Ag3BrI2 (010) surface (space group #44), thickness t = 6.7 Å by HSEsol => theoretical band gap 3.1 eV